With PBEsol, we obtain for CsMgCuSe2 in Cmme, No. 67 a shear modulus (Hill average) of 11.33 GPa, a Young's modulus (Hill average) of 29.07 GPa, a Poisson's ratio (Hill average) of 0.283, a longitudinal speed of sound in a polycrystal of 2.872 km/s and a transverse speed of sound in a polycrystal of 1.580 km/s.